DFT results

The band of the Si-O stretch of OH bonded to Si (mixed with the bend of OH bonded to Si; motion of the slab's own bonds; 7 modes per cell) at the reacting site before the step O-SiMe3* + Al2Me6 → O-Al2Me5* + SiMe4 (earlier: SiMe3(NMe2) binds at O-H and loses NMe2 as HNMe2) on Q³ α-cristobalite SiO₂(101) surface (4.9 SiOH nm⁻²) (1.6 nm² cell) was studied in rev-vdW-DF2, where its average length of the stretching bonds equals 1.645 Å.